{"compound": "single Pd adatom on free-standing pristine monolayer 1H-WSe2 under 6% biaxial tensile strain", "system": "where it lands, in a periodic sheet of 81 atoms", "method": "r²SCAN+rVV10", "highest filled level relative to the vacuum (on the atom's side) [eV]": -5.15, "lowest empty level relative to the vacuum (on the atom's side) [eV]": -4.45}
{"compound": "tetragonal (P42/nmc) Hf0.5Zr0.5O2 with Te on 12.5% of the cation sites", "system": "stress-free, one quasi-random Hf14Zr14Te4O64 cell", "method": "r²SCAN+rVV10", "remark": "the tetragonal cell is distorted, and is tetragonal only on average", "volume per cation site [Å³]": 34.39}
{"compound": "wurtzite GaN", "space_group": "P63mc", "system": "Mn on Ga's site, charge 0, spin 2, about C3v symmetry, nucleus: Ga with 4 N at 1.93 to 1.96 Å, 3.19 Å from the atom with the most spin, mean of 6 alike", "method": "DD-PBE0 on HSE06 geometries", "remark": "the isotropic part lacks core polarization", "isotropic ⁶⁹Ga hyperfine coupling a [MHz]": 13.8, "axial ⁶⁹Ga hyperfine coupling b (A∥ = a + 2b) [MHz]": 0.92}
{"compound": "gas-phase reaction Hf(NHEt)(NMe2)3 → HfH(NMe2)3 + HN=CHMe", "method": "ωB97M-V//PBE0-D3(BJ)", "remark": "not checked against measurements", "reaction enthalpy at 298 K [kJ/mol]": 177.9, "Gibbs energy of reaction at 298 K and 1 bar [kJ/mol]": 131, "Gibbs energy of reaction at 500 K and 1 bar [kJ/mol]": 96, "Gibbs energy of reaction at 700 K and 1 bar [kJ/mol]": 61}